Simulation summary

Crystal, Symmetry, System, Functional, Remark, Result
gaseous Cr(C10H9)2 (C10H9 has SMILES Cc1ccc2cccc[c-]12), -, "from the crystal structure (P21/c, Z = 4, primitive cell)", r2SCAN on an unrelaxed geometry taken from a crystal, -, energy difference E(S = 2) minus E(S = 1) 20 kJ mol⁻¹; energy difference E(S = 0) minus E(S = 1) 106 kJ mol⁻¹
H at an O vacancy site in amorphous In Ta oxide with In and Ta in the atomic ratio 5:1, -, mean of the values at the individual sites, HSE06, a learned potential made the glass; not checked against measurements; in r2SCAN it would probably ionise first at some sites, "easiest single-hop barrier for hydrogen migration among the metal cations, charge state +1 1.18 eV; ΔE‡ of the lowest-barrier hop from H on metal to hydroxyl, defect charge +1 1.21 eV"
alpha-cristobalite SiO2 (101) surface carrying 4.9 × 10¹⁴ single silanols/cm², -, "band of the Si-O stretch of OH bonded to Si (mixed with the bend of OH bonded to Si; motion of the slab's own bonds; the higher in wavenumber of 2 such; one mode per cell) at the reacting site before the step O-SiMe3* + ZrCp(NMe2)3 → O-Zr(C5H5)(NMe2)2* + SiMe3(NMe2) (earlier: SiMe3(NMe2) binds at O-H and loses NMe2 as HNMe2), 1.6 nm² surface cell", r2SCAN+rVV10, such values missed their lab check in r2SCAN+rVV10, harmonic vibrational frequency 952 1/cm
AlN, P63mc, "H on N's site at the threading mixed (a+c) dislocation, Burgers vector 1/3⟨11-23⟩, line along [0001], glide plane (1-100), lowest core structure found, one defect per 10.0 Å of line", HSE06 on r2SCAN geometries, "the same calculation in r2SCAN missed its lab check in Si; the core shifts or is rebuilt, so it depends on the defects' spacing; may not be converged with the cell's size", binding energy to the dislocation in charge state +2 (positive = attractive) 3.55 eV; binding energy to the dislocation in charge state 0 (positive = attractive) 3.81 eV; binding energy to the dislocation in charge state -2 (positive = attractive) 6.53 eV